Simulation summary

According to r²SCAN, Zn2Pb3SeTe4 [#160] (remark: without LO-TO splitting) has a highest phonon wavenumber at q = 0 (without LO–TO splitting) of 194 cm^-1.
According to HSE, hafnium zirconium cobalt arsenide (HfZrCo2As2) [#115] has a calculated minimum direct band gap of 1.890 eV.
According to rVV10, SnSbTe3 [#11] (on the lattice of GeSbTe3) has a lowest q = 0 optical phonon frequency ν_opt (minus sign if imaginary) of 30.70 cm^-1.
According to GGA-PBEsol, SnMg4SiO8 [#216] has a CBM effective mass of 0.33 mₑ.
At the r²SCAN level, Eu4SSe2Te [#65] shows a net spin moment of 3.50 Bohr magnetons per atom.
At the r²SCAN level, Ca2Pt3Ag [R-3m] shows a resistivity ρ at 300 K of 20.7 uOhm cm.
According to LDA, alpha-GaCuO2 (+1.6% uniaxial strain along [0001], other dimensions held) has a lowest q = 0 optical phonon frequency ν_opt (minus sign if imaginary) of 135.6 cm^-1, a mean clamped-ion dielectric constant of 6.026, a n_avg (long-wavelength limit, mean over directions) of 2.455 and an optical birefringence (extraordinary minus ordinary) of -0.293.
According to r²SCAN, titanium rhodium germanide (TiRh2Ge2) [#139] has a unit-cell parameter a of 3.947 Å, a lattice parameter c of 10.19 Å, a D_calc of 8.344 g/cm³, a mean distance to the closest neighbouring atom of 2.510 Å, a distance from titanium to the closest atom in its first coordination shell of 3.029 Å and a d_max from Ti to its first coordination shell of 3.223 Å.
At the PBEsol+DMFT level, ScPd5P [P4/mmm] shows a calculated band gap of 0.00 eV.
According to r2SCAN+SOC, Y2GeS [#166] has an electronic density of states near the Fermi level (within about 0.2 eV) of 0.197 states/eV per atom and an average Fermi velocity of 4.959 10⁵ m/s.
According to r²SCAN, WTa2CN2 [#6] has a resistivity ρ at 300 K of 15.0 uOhm cm.
According to GGA-PBEsol, intermetallic MgPt2Zn2Ga2 [#166] has a compression modulus of 126 GPa.